Computed values

With PBEsol, we obtain for O6Pb2TiZr in Pmm2, No. 25 (+0.5% (010) biaxial strain) an a-axis length of 4.032 angstrom, a lattice constant b of 7.913 angstrom, a c-axis length of 4.285 angstrom, a mass per unit volume of 7.888 g cm⁻³, an average distance from each atom to its closest neighbor of 2.036 angstrom and a min. Zr–1NN distance of 1.969 angstrom.
Calculations on Co3Ir in Pm-3m, No. 221 (constrained to the TaCo3 lattice) with AM05 yield a magnetization M of 1.10 μB per atom.
With r2SCAN, we obtain for B4InSb5 in Cm, No. 8 a mass per unit volume of 6.095 g cm⁻³, an average distance from each atom to its closest neighbor of 2.339 angstrom, an a-axis length of 12.90 angstrom, a lattice constant b of 3.853 angstrom, a c-axis length of 9.595 angstrom and an angle β between the conventional lattice vectors a and c of 118.8 deg.
With PBEsol, we obtain for Al3O6Sc in R3, No. 146 (remark: doubtful) a directional harmonic mean hole mass ⟨1/m_h*⟩⁻¹ of 1.010 m_0.
Calculations on NbO8Ti2W in Pm, No. 6 (+2.4% (100) biaxial strain) with PET-OMat-S (machine-learned potential) yield an elastic strain energy of 9.110 meV/atom and an average in-plane stress (σ_xx + σ_yy)/2 (tensile > 0) of 5.229 GPa.
With RPBE, we obtain for cubic perovskite O3SrTi ((111) plane strained biaxially by +2%, remaining dimensions unchanged) an elastic strain energy of 11.37 meV/atom and an average in-plane stress (σ_xx + σ_yy)/2 (tensile > 0) of 6.891 GPa.
With MACE-MPA-0 (machine-learned potential), we obtain for BiCd3O8 in R-3m, No. 166 a G_VRH of 14.18 GPa, a VRH Young's modulus of 35.76 GPa, a C11 of 31.48 GPa, a C12 of 11.81 GPa, a C13 of 20.03 GPa and a C33 of 88.00 GPa.
With LDA, we obtain for Cl6Cs2LiLu in R-3m, No. 166 (+1.2% uniaxial deformation along [11-20]) a theoretical smallest direct gap of 5.035 eV.